Calculated properties

| Crystal | Symmetry | Case | Theory | Remark | Result | lab value |
|---|---|---|---|---|---|---|
| rhombohedral BeHg$_{6}$Te$_{7}$ | R3 | Cd dopant on a Hg site (site 1 of 2), sublattice concentration 1/12 | r2SCAN | - | lattice constant a 12.01 Å; lattice constant c 11.15 Å; mean distance from the doped site to its 4 nearest neighbours 2.835 Å; change in volume per atom -0.100 % | - |
| monoclinic Al$_{3}$AsP$_{2}$ | P2$_{1}$ | Sn dopant on a P site (site 2 of 2), sublattice concentration 1/16 | r2SCAN | - | lattice constant a 3.939 Å; lattice constant b 6.488 Å; lattice constant c 10.37 Å; mean distance from the doped site to its 4 nearest neighbours 2.611 Å; change in volume per atom 1.565 % | - |
| monoclinic AsLa$_{6}$P$_{2}$Se$_{3}$ | C2/m | - | r2SCAN | - | lattice constant a 18.88 Å; lattice constant b 4.305 Å; lattice constant c 8.674 Å | - |
| trigonal As$_{4}$Ga$_{3}$In$_{3}$P$_{2}$ | P3m1 | Hg dopant on an In site (next to 4 P), sublattice concentration 1/9 | r2SCAN | - | lattice constant a 4.089 Å; lattice constant c 20.41 Å; mean distance from the doped site to its 4 nearest neighbours 2.533 Å; change in volume per atom -0.303 % | - |
| trigonal AgLuTe$_{2}$ | P$\bar{3}$m1 | - | r2SCAN | - | lattice constant a 4.308 Å; lattice constant c 6.983 Å | - |
| Hf$_{2}$S$_{3}$TaTe$_{3}$ | - | Bi dopant on a Te site (site 2 of 3) in a sheet, sublattice concentration 1/9 | r2SCAN | - | lattice constant a 3.663 Å; lattice constant b 19.30 Å; height between the outermost atoms 3.987 Å; mean distance from the doped site to its 3 nearest neighbours 2.964 Å; change in area per atom -0.710 % | - |
| triclinic Al$_{3}$As$_{5}$Ga$_{3}$P | P1 | - | r2SCAN | - | lattice constant a 3.987 Å; lattice constant b 6.907 Å; lattice constant c 10.54 Å | - |
| tetragonal Al$_{2}$MgPt$_{9}$ | P4/mmm | Cd dopant on an Al site, sublattice concentration 1/8 | r2SCAN | - | lattice constant a 3.915 Å; lattice constant c 11.73 Å; mean distance from the doped site to its 12 nearest neighbours 2.818 Å; change in volume per atom 0.771 % | - |
| tetragonal Cu$_{2}$La$_{3}$ | I4/mmm | - | r2SCAN | - | lattice constant a 3.669 Å; lattice constant c 19.95 Å; density 6.725 g/cm³; mean distance to the nearest neighbour 3.128 Å; shortest distance between two atoms 3.118 Å | - |
| tetragonal Ga$_{2}$MoNi$_{3}$ | P4/mmm | - | r2SCAN | - | lattice constant a 2.721 Å; lattice constant c 9.909 Å; density 9.315 g/cm³; mean distance to the nearest neighbour 2.509 Å; mean distance from Mo to its 12 nearest neighbours 2.663 Å | - |
| Sc4Pt2AgCu | R-3m | - | r2SCAN | - | lattice constant a 4.662 Å; lattice constant c 22.88 Å | - |
| monoclinic Cd$_{3}$HgS$_{3}$Se | Cm | Ga dopant on a Hg site, sublattice concentration 1/4 | r2SCAN | - | lattice constant a 15.41 Å; lattice constant b 4.255 Å; lattice constant c 7.219 Å; mean distance from the doped site to its 4 nearest neighbours 2.360 Å; change in volume per atom -0.761 % | - |
| monoclinic Nb$_{2}$O$_{11}$SrV$_{2}$ | Cm | - | HSE06 | - | lattice constant a 9.533 Å; lattice constant b 5.537 Å; lattice constant c 9.540 Å | - |
| trigonal Al$_{3}$CoNiRh | P3m1 | - | PBEsol | - | lattice constant a 4.092 Å; lattice constant c 5.027 Å; density 6.867 g/cm³; mean distance to the nearest neighbour 2.475 Å; shortest distance between two atoms 2.455 Å | - |
| Mg3Nb6O11 | P-3m1 | Ta substituting for Nb, 1 in 12 | r2SCAN | - | lattice constant a 6.050 Å; lattice constant c 7.466 Å; mean distance from the doped site to its 5 nearest neighbours 2.113 Å; change in volume per atom -0.015 % | - |
| BaPd4B | Pnma | Au substituting for Pd (11-fold site), 1 in 16 | r2SCAN | - | lattice constant a 6.152 Å; lattice constant b 5.657 Å; lattice constant c 12.11 Å; mean distance from the doped site to its nearest neighbour 2.344 Å; change in volume per atom 0.884 % | - |
| monoclinic AsNbPTa | Pc | vanadium dopant on a Ta site (site 1 of 2), sublattice concentration 1/8 | r2SCAN | - | lattice constant a 4.780 Å; lattice constant b 9.571 Å; lattice constant c 6.255 Å; mean distance from the doped site to its 6 nearest neighbours 2.518 Å; change in volume per atom -0.791 % | - |
| Rb2PuO2Cl4 | C2/m | N substituting for O, 12.5% N | PBEsol | - | lattice constant a 11.38 Å; lattice constant b 7.410 Å; lattice constant c 5.596 Å; mean distance from the doped site to its nearest neighbour 1.711 Å; change in volume per atom -1.019 % | - |
| cubic AuNi$_{4}$Tm | F$\bar{4}$3m | - | PBEsol | - | lattice constant a 6.843 Å | a = 6.967 Å (MgSnCu4 type, X-ray powder diffraction) |
| orthorhombic La$_{4}$SbSe$_{3}$ | Pmmm | - | r2SCAN | - | lattice constant a 4.407 Å; lattice constant b 6.235 Å; lattice constant c 8.783 Å; density 6.292 g/cm³; mean distance to the nearest neighbour 3.085 Å; mean distance from Se to its 6 nearest neighbours 3.100 Å | - |
| monoclinic Cr$_{2}$ScTe$_{4}$ | C2/m | - | r2SCAN | - | lattice constant a 14.84 Å; lattice constant b 4.026 Å; lattice constant c 7.119 Å; density 5.848 g/cm³; mean distance to the nearest neighbour 2.794 Å; β of the conventional cell 118.3 ° | - |
| monoclinic AgNiO$_{2}$ | C2/c | - | r2SCAN | - | lattice constant a 12.66 Å; lattice constant b 2.914 Å; lattice constant c 5.216 Å; density 7.238 g/cm³; mean distance to the nearest neighbour 1.933 Å; β of the conventional cell 108.8 ° | - |
| Zr5InPb3 | P63/mcm | Hg substituting for In, 1 in 4 | r2SCAN | - | lattice constant a 8.894 Å; lattice constant c 6.021 Å; mean distance from the doped site to its 8 nearest neighbours 2.928 Å; change in volume per atom -0.134 % | - |
| rhombohedral Ga$_{4}$In$_{3}$P$_{7}$ | R3m | Al dopant on a Ga site (site 4 of 4), sublattice concentration 1/12 | r2SCAN | - | lattice constant a 3.990 Å; lattice constant c 68.78 Å; mean distance from the doped site to its 4 nearest neighbours 2.403 Å; change in volume per atom 0.050 % | - |
| tetragonal MoNbW$_{6}$ | P4/mmm | Sc dopant on a Nb site, sublattice concentration 1/4 | r2SCAN | - | lattice constant a 4.498 Å; lattice constant c 6.369 Å; mean distance from the doped site to its 8 nearest neighbours 2.792 Å; change in volume per atom 0.113 % | - |
| rhombohedral Au$_{9}$Sn$_{2}$W | R3 | far configuration | r2SCAN | - | lattice constant a 10.16 Å; lattice constant c 14.62 Å; shortest distance between the two W atoms 4.861 Å | - |
| Ti3Co2Pd2As4 | Pm | - | r2SCAN | - | lattice constant a 6.265 Å; lattice constant b 3.776 Å; lattice constant c 7.178 Å | - |
| rhombohedral N$_{5}$Ti$_{2}$VZr$_{2}$ | R3m | O dopant on a N site (next to 3 V and 3 Zr), sublattice concentration 1/20 | PBEsol | - | lattice constant a 3.064 Å; lattice constant c 37.42 Å; mean distance from the doped site to its 6 nearest neighbours 2.270 Å; change in volume per atom 0.276 % | - |
| MoPt2Cu | P4/mmm | - | r2SCAN | - | lattice constant a 2.762 Å; lattice constant c 7.491 Å; density 15.97 g/cm³; mean distance to the nearest neighbour 2.688 Å; shortest distance between two atoms 2.670 Å | - |
| rhombohedral Ga$_{4}$P$_{3}$Sb | R3m | - | r2SCAN | - | lattice constant a 3.972 Å; lattice constant c 39.05 Å | - |
| triclinic Au$_{3}$Cu$_{7}$Ga$_{4}$ | P$\bar{1}$ | - | r2SCAN | - | lattice constant a 4.083 Å; lattice constant b 6.472 Å; lattice constant c 8.077 Å | - |
| cubic Co$_{3}$Cr | Pm$\bar{3}$m | - | PBEsol | doubtful | lattice constant a 3.448 Å; density 9.264 g/cm³; mean distance to the nearest neighbour 2.438 Å; shortest distance between two atoms 2.438 Å | - |